{"compound": "Pb5S2SeTe2", "space_group": "C2/m", "system": "(010) surface, 4.4 Å film", "method": "r2SCAN", "electron affinity [eV]": 3.2}
{"compound": "BaRuAsF", "space_group": "P4/nmm", "method": "PBEsol", "volume [Å³ per atom]": 20}
{"compound": "TiBi", "space_group": "P4/nmm", "system": "ultrathin sheet, 1-layer", "method": "SCAN+rVV10", "energy of formation [eV per atom]": -0.2}
{"compound": "InGaS₂", "space_group": "C2/c", "method": "WC", "elastic Debye temperature [K]": 189.9}
{"compound": "BaPd₂InGe", "space_group": "P4/nmm", "method": "PET-OMAD-S (machine-learned potential)", "bulk modulus [GPa]": 78}
{"compound": "Pb₅CdSe₃Te₃", "space_group": "P1", "system": "Bi_Te (next to 1 Cd and 5 Pb), 1-in-6 replacement", "method": "vdW-DF2", "remark": "doubtful: it includes the strain energy of another functional's geometry", "substitution energy [eV]": 1.6}
{"compound": "Pd₂NiAu₃Sn₆", "space_group": "C2/m", "system": "(110) facet, 8.1 Å thick film", "method": "OFR2", "work function [eV]": 4.4}
{"compound": "SmNi2Ge2", "space_group": "I4/mmm", "system": "(100) surface, 4.1 Å film", "method": "HSE12", "net moment [μB per atom]": 1.2}